DFT results

## Ba$_{2}$Au$_{2}$Ag$_{2}$SnGe$_{3}$ (space group C2)
PET-OMat-S (machine-learned potential) results
K$_{0}$: 56 GPa

## Ba$_{4}$FeCuO$_{6}$ (space group C2/m)
PBEsol results
remark: without LO-TO splitting
maximum zone-center phonon frequency (no LO-TO splitting): 612 1/cm

## Lu$_{2}$N (space group R$\bar{3}$m)
HSE06 results
DOS within ~0.2 eV of E$_{F}$: 0.528 states/eV per atom
mean carrier speed at the Fermi energy: 4.280 10⁵ m/s
shear modulus (VRH average): 46.39 GPa
Hill-averaged Young's modulus: 120.1 GPa
elastic constant C$_{11}$: 213.3 GPa
elastic constant C$_{12}$: 66.69 GPa

## InP, (110) biaxial strain, ε = -1%
GLLB-SC results
calculated bandgap: 1.4 eV
experiment: unstrained InP (sphalerite, F-43m): band gap = 1.35 eV (at Γ)

## cubic Hf3N4 (space group I-43d), +3% uniaxial strain along [110], other dimensions held
LC-ωPBE results
calculated E$_{g}$^dir: 6.775 eV
experiment: unstrained Hf3N4 (cubic Th3P4 type, I-43d): band gap = 1.8 eV (nearly direct; spectroscopy combined with theory, soft X-ray spectroscopy)

## ZnInGa$_{3}$ (space group Cm)
PET-OMAD-S (machine-learned potential) results
K$_{0}$: 55 GPa

## W$_{2}$V$_{2}$Ge$_{3}$Si$_{5}$ (space group P4mm)
r²SCAN+rVV10 results
calculated bandgap: 0.0 eV

## Sr2Ag2AsPO8 (space group Amm2)
r2SCAN results
mean atomic volume: 15 Å^3/atom

## FrPtF6 (space group R-3m), -1% biaxial strain in the (0001) plane
r2SCAN results
mass per unit volume: 5.855 g/cm^3
average nearest-neighbor distance ⟨d$_{NN}$⟩: 2.070 angstrom
minimum first-shell distance around F: 1.899 angstrom
maximum first-shell F–neighbour separation r$_{max}$: 1.899 angstrom
ε$_{zz}$ (z normal to the (0001) plane): 1.125 %

## MoAs (space group P$\bar{6}$m2), -1% [0001] uniaxial strain
PBEsol results
ab-plane ρ × λ: 13.36 10⁻¹⁶ Ω m²
c-axis resistivity–mean free path product: 10.16 10⁻¹⁶ Ω m²
elastic strain energy: 1.427 meV atom⁻¹
axial stress under uniaxial loading (tensile positive): -3.043 GPa

## Nb$_{2}$Zr$_{4}$B$_{3}$C (space group C2)
PET-OMAD-S (machine-learned potential) results
K$_{0}$: 147 GPa

## SrSi$_{2}$ (space group P4$_{3}$32)
PET-OMAD-S (machine-learned potential) results
shear modulus (VRH average): 30.91 GPa
Hill-averaged Young's modulus: 78.78 GPa
elastic constant C$_{11}$: 83.87 GPa
elastic constant C$_{12}$: 45.30 GPa
elastic constant C$_{44}$: 42.41 GPa
ν (Hill average): 0.274